Calculated properties

DFT (PBEsol) gives rhombohedral ZnCd2MgTe4 (space group #160) (ε_biax = -2.25% in the (0001) plane, all other strains zero) a directional harmonic mean hole mass ⟨1/mh*⟩⁻¹ of 0.259 m_0, a strain energy of 10.85 meV/atom and an average in-plane stress (tensile positive) of -2.359 GPa.